Mn4BrClI10 (Imm2) by r2SCAN+rVV10 (remark: doubtful: the cell and its end members may not have kept one structure) => excess enthalpy over a mechanical mixture of Amm2 Mn2ClI5 and Amm2 Mn2BrI5 -0.176 meV per atom